Relaxed structures from a DFT study of the etch step *PH2 + *PH → *P + PH3(g) (PH3 forming from PH2 and a neighbouring PH; once the site has reacted with 3 HF) on bare GaP(110)

They can include metastable forms, forms that only their symmetry keeps from distorting, and reference structures, such as a clean host or a free molecule. Many lattices were held, and may come from another functional. Learned potentials proposed many of the starting structures, and made any amorphous part.

A slab (2 F, 30 Ga, 2 H and 30 P atoms), relaxed in r2SCAN+rVV10 with the first 24 atoms held:
64
Lattice="11.5331 0 0 0 10.8735 0 0 0 22.5" pbc="T T F"
P 1.923 1.507 6
P 5.767 1.509 6
P 9.61 1.507 6
P 1.922 6.945 6.001
P 5.767 6.945 6
P 9.611 6.945 6.001
Ga 0 0.376 6.609
Ga 3.845 0.375 6.609
Ga 7.688 0.375 6.609
Ga 0 5.812 6.609
Ga 3.845 5.813 6.609
Ga 7.689 5.813 6.609
Ga 1.923 2.694 8.055
Ga 5.767 2.695 8.055
Ga 9.611 2.694 8.055
P 0 4.058 8.123
P 3.844 4.06 8.124
P 7.689 4.06 8.124
Ga 1.922 8.131 8.055
Ga 5.767 8.131 8.055
Ga 9.611 8.131 8.055
P 0 9.496 8.125
P 3.844 9.496 8.125
P 7.689 9.496 8.125
P 5.757 1.325 9.981
P 1.914 1.368 10.047
P 9.61 1.366 10.047
Ga 7.72 5.494 10.016
P 5.76 6.818 10.05
Ga 0.002 5.42 10.064
Ga 3.835 5.434 10.061
P 1.913 6.817 10.064
P 9.637 6.852 10.057
Ga 3.804 10.845 10.089
Ga 7.707 10.857 10.055
Ga 11.531 10.853 10.078
Ga 5.845 2.859 11.714
P 7.765 4.119 11.927
Ga 9.613 2.643 12.05
P 0.012 3.995 11.963
P 3.851 4.024 11.999
Ga 5.73 8.132 12.041
P 3.823 9.513 12.025
P 7.652 9.512 11.98
P 11.532 9.522 12.039
Ga 1.943 2.615 12.066
Ga 1.919 8.118 12.076
Ga 9.604 8.162 12.066
F 6.28 1.647 13.139
Ga 3.826 5.803 13.506
Ga 7.682 5.843 13.475
Ga 11.523 5.754 13.463
Ga 11.509 0.402 13.604
Ga 7.642 0.228 13.699
P 9.532 1.524 14.144
P 1.886 6.884 14.11
P 5.753 6.94 14.1
P 9.619 6.927 14.093
Ga 3.499 10.679 14.07
P 1.921 1.544 14.153
P 5.736 10.794 15.123
F 2.888 9.488 15.272
H 5.791 1.033 15.99
H 5.809 9.749 16.063

A slab (3 F, 30 Ga, 3 H and 30 P atoms), relaxed in r2SCAN+rVV10 with the first 24 atoms held:
66
Lattice="11.5331 0 0 0 10.8735 0 0 0 22.5" pbc="T T F"
P 1.923 1.507 6
P 5.767 1.509 6
P 9.61 1.507 6
P 1.922 6.945 6.001
P 5.767 6.945 6
P 9.611 6.945 6.001
Ga 0 0.376 6.609
Ga 3.845 0.375 6.609
Ga 7.688 0.375 6.609
Ga 0 5.812 6.609
Ga 3.845 5.813 6.609
Ga 7.689 5.813 6.609
Ga 1.923 2.694 8.055
Ga 5.767 2.695 8.055
Ga 9.611 2.694 8.055
P 0 4.058 8.123
P 3.844 4.06 8.124
P 7.689 4.06 8.124
Ga 1.922 8.131 8.055
Ga 5.767 8.131 8.055
Ga 9.611 8.131 8.055
P 0 9.496 8.125
P 3.844 9.496 8.125
P 7.689 9.496 8.125
P 5.757 1.328 9.982
P 1.906 1.366 10.047
P 9.621 1.361 10.043
Ga 7.729 5.496 10.008
P 5.757 6.802 10.031
Ga 0.014 5.414 10.074
Ga 3.819 5.424 10.074
P 1.917 6.819 10.066
P 9.644 6.846 10.058
Ga 0.003 10.838 10.082
Ga 3.799 10.85 10.087
Ga 7.71 10.865 10.054
Ga 5.806 2.864 11.721
P 7.767 4.097 11.901
Ga 5.724 8.19 11.939
Ga 9.631 2.639 12.04
P 0.023 4.003 11.983
P 3.836 4.049 11.992
P 0.016 9.494 12.037
P 3.81 9.523 12.029
P 7.664 9.521 11.986
Ga 1.961 2.608 12.07
Ga 1.938 8.066 12.11
Ga 9.609 8.158 12.059
F 6.3 1.649 13.116
Ga 0.027 5.749 13.51
Ga 7.835 5.769 13.477
Ga 11.523 0.385 13.581
Ga 7.661 0.25 13.701
P 5.735 6.712 13.802
Ga 3.676 5.43 13.907
P 9.557 1.526 14.134
P 9.655 6.948 14.125
Ga 3.524 10.705 14.077
P 1.914 1.533 14.163
P 1.889 6.893 14.162
H 5.871 7.567 14.92
P 5.749 0.034 15.129
F 3.994 4.316 15.272
F 3.044 9.436 15.261
H 5.806 1.203 15.916
H 5.81 9.932 16.146

A slab (3 F, 30 Ga, 3 H and 30 P atoms), relaxed in r2SCAN+rVV10 with the first 24 atoms held:
66
Lattice="11.5331 0 0 0 10.8735 0 0 0 22.5" pbc="T T F"
P 1.923 1.507 6
P 5.767 1.509 6
P 9.61 1.507 6
P 1.922 6.945 6.001
P 5.767 6.945 6
P 9.611 6.945 6.001
Ga 0 0.376 6.609
Ga 3.845 0.375 6.609
Ga 7.688 0.375 6.609
Ga 0 5.812 6.609
Ga 3.845 5.813 6.609
Ga 7.689 5.813 6.609
Ga 1.923 2.694 8.055
Ga 5.767 2.695 8.055
Ga 9.611 2.694 8.055
P 0 4.058 8.123
P 3.844 4.06 8.124
P 7.689 4.06 8.124
Ga 1.922 8.131 8.055
Ga 5.767 8.131 8.055
Ga 9.611 8.131 8.055
P 0 9.496 8.125
P 3.844 9.496 8.125
P 7.689 9.496 8.125
P 5.761 1.327 9.984
P 1.912 1.354 10.033
Ga 7.709 5.478 10.03
P 5.765 6.821 10.045
P 9.602 1.369 10.052
Ga 0.001 5.428 10.067
Ga 3.844 5.443 10.059
P 1.916 6.816 10.057
P 9.626 6.84 10.052
Ga 3.82 10.841 10.098
Ga 7.701 10.849 10.059
Ga 11.515 10.854 10.066
Ga 5.819 2.86 11.724
Ga 1.983 2.751 11.924
Ga 9.608 2.67 12.036
P 0.003 4.03 11.995
P 3.878 4.101 11.988
P 7.745 4.123 11.964
P 3.822 9.468 12.026
P 7.631 9.496 11.975
P 11.531 9.475 11.993
Ga 1.928 8.044 12.111
Ga 5.724 8.064 12.079
Ga 9.578 8.139 12.06
F 6.263 1.598 13.124
Ga 11.362 0.303 13.544
Ga 0.006 5.801 13.519
Ga 7.651 5.858 13.535
Ga 7.647 0.219 13.674
P 1.947 1.324 13.837
Ga 3.83 5.538 13.901
P 1.908 6.884 14.14
P 5.73 6.937 14.133
P 9.607 6.944 14.1
Ga 3.651 10.528 14.112
P 9.52 1.534 14.152
H 1.869 2.185 14.956
F 3.826 4.22 15.145
P 5.798 10.807 15.176
F 2.878 9.571 15.407
H 5.763 1.111 15.951
H 5.867 9.82 16.177

A slab (3 F, 30 Ga, 3 H and 30 P atoms), relaxed in r2SCAN+rVV10 with the first 24 atoms held:
66
Lattice="11.5331 0 0 0 10.8735 0 0 0 22.5" pbc="T T F"
P 1.923 1.507 6
P 5.767 1.509 6
P 9.61 1.507 6
P 1.922 6.945 6.001
P 5.767 6.945 6
P 9.611 6.945 6.001
Ga 0 0.376 6.609
Ga 3.845 0.375 6.609
Ga 7.688 0.375 6.609
Ga 0 5.812 6.609
Ga 3.845 5.813 6.609
Ga 7.689 5.813 6.609
Ga 1.923 2.694 8.055
Ga 5.767 2.695 8.055
Ga 9.611 2.694 8.055
P 0 4.058 8.123
P 3.844 4.06 8.124
P 7.689 4.06 8.124
Ga 1.922 8.131 8.055
Ga 5.767 8.131 8.055
Ga 9.611 8.131 8.055
P 0 9.496 8.125
P 3.844 9.496 8.125
P 7.689 9.496 8.125
P 5.757 1.332 9.981
P 1.899 1.364 10.045
P 9.614 1.367 10.048
Ga 7.741 5.485 10.027
P 5.769 6.802 10.031
Ga 0.003 5.415 10.075
Ga 3.829 5.435 10.053
P 1.915 6.817 10.069
P 9.644 6.85 10.057
Ga 11.522 10.84 10.08
Ga 3.801 10.858 10.085
Ga 7.71 10.862 10.056
Ga 5.883 2.868 11.716
P 7.775 4.15 11.929
Ga 5.739 8.191 11.938
Ga 9.6 2.652 12.048
P 0.007 4.008 11.988
P 3.842 3.993 11.969
P 3.825 9.531 12.023
P 7.675 9.517 11.991
P 11.517 9.496 12.036
Ga 1.923 2.596 12.072
Ga 1.92 8.125 12.075
Ga 9.592 8.106 12.096
F 6.287 1.621 13.106
Ga 3.661 5.72 13.485
Ga 11.483 5.755 13.519
Ga 11.505 0.384 13.585
Ga 7.674 0.253 13.702
P 5.748 6.712 13.799
Ga 7.822 5.473 13.882
P 9.561 1.538 14.146
P 1.849 6.909 14.141
P 9.607 6.937 14.144
Ga 3.547 10.697 14.078
P 1.921 1.516 14.16
H 5.575 7.563 14.915
P 5.766 0.02 15.138
F 7.557 4.312 15.219
F 3.059 9.412 15.245
H 5.83 1.178 15.94
H 5.822 9.907 16.145

A slab (3 F, 30 Ga, 3 H and 30 P atoms), relaxed in r2SCAN+rVV10 with the first 24 atoms held:
66
Lattice="11.5331 0 0 0 10.8735 0 0 0 22.5" pbc="T T F"
P 1.923 1.507 6
P 5.767 1.509 6
P 9.61 1.507 6
P 1.922 6.945 6.001
P 5.767 6.945 6
P 9.611 6.945 6.001
Ga 0 0.376 6.609
Ga 3.845 0.375 6.609
Ga 7.688 0.375 6.609
Ga 0 5.812 6.609
Ga 3.845 5.813 6.609
Ga 7.689 5.813 6.609
Ga 1.923 2.694 8.055
Ga 5.767 2.695 8.055
Ga 9.611 2.694 8.055
P 0 4.058 8.123
P 3.844 4.06 8.124
P 7.689 4.06 8.124
Ga 1.922 8.131 8.055
Ga 5.767 8.131 8.055
Ga 9.611 8.131 8.055
P 0 9.496 8.125
P 3.844 9.496 8.125
P 7.689 9.496 8.125
Ga 3.811 0.017 10.04
P 5.77 1.343 10.014
P 1.895 1.377 10.043
P 9.614 1.384 10.039
P 1.925 6.794 10.045
P 5.766 6.808 10.045
Ga 3.854 5.407 10.077
Ga 7.705 5.443 10.06
Ga 11.522 5.433 10.057
P 9.611 6.833 10.057
Ga 7.714 10.859 10.064
Ga 11.514 10.857 10.063
Ga 5.893 2.725 11.898
P 3.831 9.495 11.922
Ga 1.893 2.654 12.042
Ga 9.616 2.683 12.031
P 3.867 3.968 12.018
P 0.005 4.075 11.986
P 7.743 4.113 11.993
Ga 1.898 8.121 12.011
Ga 5.804 8.195 11.966
P 11.503 9.5 12.004
P 7.69 9.571 12.01
Ga 9.563 8.12 12.075
F 6.133 1.386 13.279
Ga 11.42 0.404 13.528
Ga 3.708 5.74 13.494
Ga 11.494 5.827 13.527
P 5.776 6.741 13.833
Ga 3.373 10.806 13.759
Ga 7.726 0.153 13.906
Ga 7.845 5.498 13.918
P 1.827 1.55 14.138
P 9.56 1.6 14.101
P 1.898 6.972 14.108
P 9.616 6.989 14.144
H 5.629 7.632 14.924
F 4.268 10.172 15.148
F 7.612 4.379 15.287
P 7.093 9.965 15.878
H 6.536 0.273 16.431
H 8.392 10.238 16.4

A slab (3 F, 30 Ga, 3 H and 30 P atoms), relaxed in r2SCAN+rVV10 with the first 24 atoms held:
66
Lattice="11.5331 0 0 0 10.8735 0 0 0 22.5" pbc="T T F"
P 1.923 1.507 6
P 5.767 1.509 6
P 9.61 1.507 6
P 1.922 6.945 6.001
P 5.767 6.945 6
P 9.611 6.945 6.001
Ga 0 0.376 6.609
Ga 3.845 0.375 6.609
Ga 7.688 0.375 6.609
Ga 0 5.812 6.609
Ga 3.845 5.813 6.609
Ga 7.689 5.813 6.609
Ga 1.923 2.694 8.055
Ga 5.767 2.695 8.055
Ga 9.611 2.694 8.055
P 0 4.058 8.123
P 3.844 4.06 8.124
P 7.689 4.06 8.124
Ga 1.922 8.131 8.055
Ga 5.767 8.131 8.055
Ga 9.611 8.131 8.055
P 0 9.496 8.125
P 3.844 9.496 8.125
P 7.689 9.496 8.125
Ga 3.81 0.017 10.041
P 5.769 1.344 10.015
P 1.895 1.377 10.044
P 9.613 1.384 10.039
P 1.924 6.794 10.045
P 5.765 6.808 10.045
Ga 3.853 5.407 10.078
Ga 7.704 5.443 10.06
Ga 11.521 5.433 10.057
P 9.611 6.833 10.057
Ga 7.713 10.859 10.063
Ga 11.513 10.857 10.064
Ga 5.892 2.726 11.898
P 3.829 9.494 11.923
Ga 1.891 2.653 12.043
Ga 9.615 2.682 12.032
P 3.865 3.968 12.019
P 0.004 4.075 11.986
P 7.742 4.113 11.992
Ga 1.896 8.12 12.011
Ga 5.802 8.195 11.966
P 11.501 9.5 12.004
P 7.689 9.57 12.008
Ga 9.562 8.119 12.075
F 6.132 1.385 13.28
Ga 11.416 0.405 13.527
Ga 3.706 5.74 13.495
Ga 11.492 5.827 13.528
P 5.774 6.741 13.833
Ga 3.372 10.807 13.76
Ga 7.722 0.153 13.903
Ga 7.843 5.497 13.917
P 1.824 1.548 14.139
P 9.556 1.6 14.102
P 1.895 6.972 14.109
P 9.614 6.988 14.144
H 5.628 7.631 14.924
F 4.282 10.188 15.146
F 7.61 4.372 15.282
P 7.1 9.95 15.87
H 6.58 0.264 16.449
H 8.414 10.187 16.37

A slab (3 F, 30 Ga, 3 H and 30 P atoms), relaxed in r2SCAN+rVV10 with the first 24 atoms held:
66
Lattice="11.5331 0 0 0 10.8735 0 0 0 22.5" pbc="T T F"
P 1.923 1.507 6
P 5.767 1.509 6
P 9.61 1.507 6
P 1.922 6.945 6.001
P 5.767 6.945 6
P 9.611 6.945 6.001
Ga 0 0.376 6.609
Ga 3.845 0.375 6.609
Ga 7.688 0.375 6.609
Ga 0 5.812 6.609
Ga 3.845 5.813 6.609
Ga 7.689 5.813 6.609
Ga 1.923 2.694 8.055
Ga 5.767 2.695 8.055
Ga 9.611 2.694 8.055
P 0 4.058 8.123
P 3.844 4.06 8.124
P 7.689 4.06 8.124
Ga 1.922 8.131 8.055
Ga 5.767 8.131 8.055
Ga 9.611 8.131 8.055
P 0 9.496 8.125
P 3.844 9.496 8.125
P 7.689 9.496 8.125
Ga 3.809 0.006 10.047
P 5.763 1.341 10.009
P 9.612 1.385 10.048
P 1.929 6.797 10.045
Ga 7.705 10.863 10.047
P 1.902 1.383 10.052
Ga 3.859 5.407 10.089
Ga 11.527 5.437 10.058
Ga 7.696 5.455 10.05
P 5.762 6.821 10.06
P 9.612 6.833 10.051
Ga 11.518 10.865 10.056
Ga 5.883 2.788 11.835
P 3.84 9.477 11.932
Ga 1.909 2.678 12.046
Ga 9.614 2.727 12.018
P 0.013 4.085 11.996
P 7.742 4.138 11.979
Ga 1.9 8.113 12.022
P 7.659 9.506 11.962
P 11.501 9.492 11.981
P 3.873 4.004 12.056
Ga 5.769 8.085 12.094
Ga 9.575 8.1 12.08
F 6.218 1.406 13.233
Ga 11.437 0.382 13.488
Ga 3.865 5.824 13.541
Ga 11.499 5.849 13.537
Ga 7.783 0.251 13.618
Ga 3.409 10.86 13.708
Ga 7.681 5.561 13.889
P 1.813 1.539 14.142
P 9.583 1.602 14.102
P 5.773 6.934 14.121
P 1.925 6.959 14.09
P 9.579 6.958 14.125
F 4.582 10.596 15.04
F 7.617 4.324 15.198
P 7.102 10.25 15.775
H 6.349 9.069 15.876
H 8.277 9.932 16.484
H 6.489 0.294 16.639

A slab (3 F, 30 Ga and 29 P atoms), relaxed in r2SCAN+rVV10 with the first 24 atoms held:
62
Lattice="11.5331 0 0 0 10.8735 0 0 0 22.5" pbc="T T F"
P 1.923 1.507 6
P 5.767 1.509 6
P 9.61 1.507 6
P 1.922 6.945 6.001
P 5.767 6.945 6
P 9.611 6.945 6.001
Ga 0 0.376 6.609
Ga 3.845 0.375 6.609
Ga 7.688 0.375 6.609
Ga 0 5.812 6.609
Ga 3.845 5.813 6.609
Ga 7.689 5.813 6.609
Ga 1.923 2.694 8.055
Ga 5.767 2.695 8.055
Ga 9.611 2.694 8.055
P 0 4.058 8.123
P 3.844 4.06 8.124
P 7.689 4.06 8.124
Ga 1.922 8.131 8.055
Ga 5.767 8.131 8.055
Ga 9.611 8.131 8.055
P 0 9.496 8.125
P 3.844 9.496 8.125
P 7.689 9.496 8.125
P 5.768 1.338 9.999
P 1.911 1.372 10.044
P 9.609 1.38 10.044
Ga 11.529 5.433 10.05
Ga 7.693 5.467 10.038
P 1.925 6.801 10.045
Ga 3.856 5.413 10.083
P 5.757 6.83 10.072
P 9.618 6.835 10.054
Ga 3.818 10.871 10.058
Ga 7.708 10.855 10.053
Ga 11.522 10.864 10.063
Ga 5.842 2.766 11.838
Ga 1.92 2.642 12.046
Ga 9.629 2.68 12.037
P 0.018 4.045 11.962
P 3.86 4.005 12.039
P 7.739 4.092 11.968
Ga 1.912 8.114 12.026
P 3.841 9.503 11.962
P 7.667 9.531 11.974
P 11.518 9.517 12.009
Ga 5.771 8.135 12.094
Ga 9.587 8.153 12.054
F 6.17 1.46 13.222
Ga 11.427 0.409 13.547
Ga 3.864 5.818 13.52
Ga 7.683 5.838 13.509
Ga 11.531 5.807 13.472
Ga 7.717 0.229 13.713
Ga 3.27 10.691 13.859
P 1.827 1.556 14.148
P 9.543 1.594 14.123
P 1.919 6.939 14.086
P 9.619 6.949 14.098
P 5.769 6.957 14.147
F 6.864 10.449 15.111
F 3.742 9.814 15.303

A slab (3 F, 30 Ga and 29 P atoms), relaxed in r2SCAN+rVV10 with the first 24 atoms held:
62
Lattice="11.5331 0 0 0 10.8735 0 0 0 22.5" pbc="T T F"
P 1.923 1.507 6
P 5.767 1.509 6
P 9.61 1.507 6
P 1.922 6.945 6.001
P 5.767 6.945 6
P 9.611 6.945 6.001
Ga 0 0.376 6.609
Ga 3.845 0.375 6.609
Ga 7.688 0.375 6.609
Ga 0 5.812 6.609
Ga 3.845 5.813 6.609
Ga 7.689 5.813 6.609
Ga 1.923 2.694 8.055
Ga 5.767 2.695 8.055
Ga 9.611 2.694 8.055
P 0 4.058 8.123
P 3.844 4.06 8.124
P 7.689 4.06 8.124
Ga 1.922 8.131 8.055
Ga 5.767 8.131 8.055
Ga 9.611 8.131 8.055
P 0 9.496 8.125
P 3.844 9.496 8.125
P 7.689 9.496 8.125
P 5.758 1.34 10.002
Ga 7.701 5.468 10.042
P 1.924 6.795 10.047
P 9.622 6.833 10.049
Ga 7.7 10.865 10.036
P 1.904 1.381 10.053
P 9.61 1.385 10.057
Ga 3.855 5.411 10.089
Ga 11.529 5.425 10.065
P 5.762 6.825 10.062
Ga 3.805 10.872 10.05
Ga 11.521 10.863 10.059
Ga 5.886 2.836 11.787
P 3.822 9.479 11.937
P 7.649 9.461 11.948
Ga 9.614 2.752 12.021
P 0.033 4.068 12.01
P 7.748 4.167 11.973
Ga 1.896 8.105 12.032
P 11.503 9.493 11.984
Ga 1.927 2.65 12.063
P 3.87 4.009 12.057
Ga 5.722 8.071 12.116
Ga 9.597 8.081 12.091
F 6.309 1.437 13.16
Ga 7.904 0.37 13.346
Ga 11.471 0.365 13.514
Ga 11.509 5.842 13.544
Ga 3.884 5.825 13.553
Ga 3.487 10.858 13.751
Ga 7.68 5.587 13.903
P 9.606 1.61 14.148
P 1.932 6.95 14.091
P 9.598 6.957 14.132
P 1.845 1.516 14.165
P 5.773 6.956 14.152
F 4.803 10.672 14.917
F 7.653 4.303 15.159
